Computed values

PBE0-D3(BJ)/SMD//B3LYP-D4 gives Si(OH)₃-OSi(CH₃)₃ (cluster model of a silylated oxide or low-k film) undergoing Si-O bond cleavage by F⁻ in water (explicit solvation by 3 further H2O, 1 mol dm⁻³ etchant, by an associative mechanism) (remark: this method missed its lab check) a Δ‡G at 25 °C (greatest increase from the reactants or any preceding local minimum) of 76.1 kJ mol⁻¹ and a common logarithm of the transition-state theory (TST) rate per bond per second in 1 molar etchant at 25 °C of -0.5.

HSE06 on r²SCAN geometries gives an O atom (bonded to 2 Ga and 1 Zn at 1.85 to 1.92 Å) in amorphous gallium zinc oxide with an atomic Ga:Zn ratio of 2:1 (undefected host, quenched structure no. 8) (remark: such values missed their lab check; a learned potential made the glass) a ¹⁷O quadrupole coupling constant (C_Q) of 5.16 MHz.

DFT-PBEsol gives the band of the antisymmetric C-H stretch of CH3 bonded to Si (the higher in wavenumber of 2 such; 2 modes per cell) at the reacting site after the step SiMe3(NMe2) → SiMe3* + NMe2* on bare Al(111) (1.1 nm² cell) (remark: such values missed their lab check in r2SCAN+rVV10; the product may have lower forms) an intensity-weighted ⟨ν̃_harm⟩ of 3044 cm⁻¹.

RPBE on r²SCAN geometries predicts that Ti migration by the vacancy mechanism in ZrC (space group Fm-3m) (on Zr's site, paired with a vacancy of Zr, rich limits set by the pure elements or spontaneous vacancies, ignoring other compounds) (remark: the same calculation in r2SCAN missed its lab check; a lower path may be missing; diffusion in real samples may be far faster) has an activation energy for diffusion including vacancy formation in the zirconium-rich limit of 10.99 eV and an activation energy for diffusion including vacancy formation in the carbon-rich limit of 10.11 eV.

RPBE + transition-state theory with a kT/h prefactor predicts that dangling bond on a germanium atom with two Ge and one O nearest neighbors, in the vicinity of the Al₂O₃/Ge(001) interface (0.3 Å into the Ge from interface 2, the lower (001) face of Ge against Al2O3, total charge 0, reaction: Ge-H + HF → Ge-F + H2) (remark: one path at one site in one model; the reactants have a lower arrangement; not checked against measurements) has a log10 k_f (k_f in s⁻¹, ZPE-corrected) at 125 °C of -0.7 and a log10 k_f (k_f in s⁻¹, ZPE-corrected) at 400 °C of 5.1.

ωB97X-D3(BJ) predicts that the product complex of the gas-phase ligand exchange Mo((CH3)3CN)2(N(CH3)2)2 + Al(CH3)3 → Mo((CH3)3CN)2(N(CH3)2)(CH3) + Al(N(CH3)2)(CH3)2 (multiplicity = 1) has a r(Mo–N) of the scissile bond of 2.28 angstrom, a Mo-N Mayer bond order (bond broken by the reaction) of 0.44, a r(Al–C) of the scissile bond of 4.55 angstrom, an Al-C Mayer bond order (bond broken by the reaction) of 0.00, a d(Mo–C) for the bond formed by the reaction of 2.17 angstrom and a Mayer bond order (MBO) of the Mo–C bond created during the reaction of 1.12.

DFT-r2SCAN gives an O atom (bonded to 2 In and 1 Ga; 2.25 Å from the defect) at an O vacancy holding one H (charge -1; as H on metal; the missing O was bonded to 3 In and 1 Ga; nearest metals In at 1.9 Å, In at 2.0 Å, Ga at 2.1 Å, In at 2.7 Å and Ga at 3.7 Å) in amorphous indium gallium oxide with an atomic In:Ga ratio of 3:1 (remark: not checked against measurements; a learned potential made the glass; it may ionize in a larger cell; metals trap two of the electrons, and in HSE06 such forms are almost never as stable as charge +1; without the cell's charged background, about 0.2 eV higher per unit of positive charge; with the core hole its sign may differ) an initial-state ΔBE(O 1s) vs. the O mean in the defect-free film of 0.07 eV and an O 1s binding energy shift in the initial-state approximation, relative to the same atom without the defect of 0.13 eV.

DFT-HSE06 gives the C_La defect in A-type lanthanum oxide (net magnetization 0 μB (q = +1), 1 μB (q = 0)) (remark: one charge is never the lowest (negative U); the host also self-traps holes; such values missed their lab check) a full width at half maximum of the emission band at 0 K for hole capture at charge 0 of 0.46 eV.

DD-r²SCAN predicts that the Ti_Hf-Al_Zr complex in HfZrO₄ (HZO) (space group Pc, no. 7) (ordered alloy, lowest-energy configuration for each charge state) (remark: not checked against measurements) has a minimum eigenvalue of the elastic dipole tensor P(q = -1), electron chemical potential at the VBM (positive for a defect that expands the host) of -16.4 eV, an elastic dipole tensor, middle principal component, q = -1, E_F at VBM, positive if the defect expands the lattice of -6.1 eV and a largest elastic dipole eigenvalue at charge -1, Fermi energy at the valence-band maximum (positive if the lattice expands) of 0.1 eV.

DD-RSH-CAM predicts that the Ba_Y defect in YAG (YAG) (space group Ia3̄d, no. 230) (remark: a lower state may be missing; this method missed its lab check on levels) has a luminescence band width at room temperature for capture of an electron by the defect with charge 0 of 0.76 eV.

DFT-r2SCAN gives an In atom (neighbours O at 1.99, 2.08, 2.11, 2.23 and 2.36 Å; nearest metal In at 3.24 Å; 2.27 Å from the defect) at an O vacancy (charge +2; the missing O was bonded to 3 In; nearest metals In at 2.3 Å, In at 2.3 Å, In at 2.6 Å, In at 3.0 Å and In at 3.5 Å) in non-crystalline In₂O₃ (remark: not checked against measurements; a learned potential made the glass; includes a lasting rearrangement of the glass; without the cell's charged background, about 0.2 eV higher per unit of positive charge; with the core hole its sign may differ) an initial-state ΔBE(In 1s) vs. the In mean in the defect-free film of 0.19 eV and an In 1s binding energy shift in the initial-state approximation, relative to the same atom without the defect of 0.51 eV.

DFT-r2SCAN gives an O atom (neighbours Ga at 1.82 Å (which has 4 O), Ga at 1.89 Å (4 O), In at 2.18 Å (6 O); 3.84 Å from the defect) at an O vacancy holding one H (charge +1; as H on metal; the missing O was bonded to 1 In and 2 Ga; nearest metals Ga at 1.6 Å, In at 2.2 Å, Ga at 2.8 Å, In at 3.4 Å and Ga at 3.6 Å) in amorphous indium gallium oxide with an atomic In:Ga ratio of 1:1 (remark: not checked against measurements; a learned potential made the glass; includes a lasting rearrangement of the glass; without the cell's charged background, about 0.2 eV higher per unit of positive charge; with the core hole its sign may differ) an initial-state ΔBE(O 1s) vs. the O mean in the defect-free film of -0.34 eV and an O 1s binding energy shift in the initial-state approximation, relative to the same atom without the defect of -0.54 eV.

DFT-HSE06 predicts that vacancy-assisted diffusion of substitutional indium on yttrium sites in cubic yttrium oxide (space group Ia3̄, no. 206) (path: the lowest for long-range travel, charge -3) (remark: not checked against measurements) has an E_mig of 2.47 eV.

DFT-HSE06 predicts that P on Si's site with added H near the interface of SiO2 on Si(001) (model 3) (7.7 Å into the Si from interface 1) (remark: one site in one model; the passivant doesn't stay bonded at the defect; not checked against measurements) has a defect passivation energy with chemical potentials set by H₂ molecules (Fermi energy at Si midgap, negative if exothermic) of 1.16 eV.

r²SCAN+rVV10 gives the reaction HBr(g) → HBr(surface, split or whole) on pristine GaAs(110) after adsorption of 8.9 HBr/nm² (1.35 nm² supercell) (remark: this method missed its lab check on metals; a rebuilt layer, which a real surface needn't reach) a ΔE_r averaged over coverage from 0 to this value of -1.10 eV and a mean reaction energy between 6.7 nm⁻² and this coverage of -0.72 eV.

DFT-HSE06 predicts that tin on the indium site near the interface of a-Al₂O₃ on a-In₃GaZn₂O₈ (6.6 Å into the amorphous In3GaZn2O8 from interface 1, at a site bonded to 6 O, Fermi level at the VBM of amorphous In3GaZn2O8, against grey Sn and tetragonal In) (remark: one site in one model; a hybrid's energy for a metal is a doubtful reference; not checked against measurements) has a formation energy, charge state +1 of -2.59 eV.